Simulation summary

Crystal, Space group, Case, Functional, Remark, Substitution energy [eV]
Co3NiAl4, P4/mmm, "Cu substituting for Co (site 2 of 2), 1 in 12", LDA, doubtful: it includes the strain energy of another functional's geometry, 0.95
Ge1 Sb2 Te4, "R3m, No. 160", "silicon incorporated on the germanium sublattice (Si_Ge), 1-in-4 replacement", rev-vdW-DF2, -, 0.53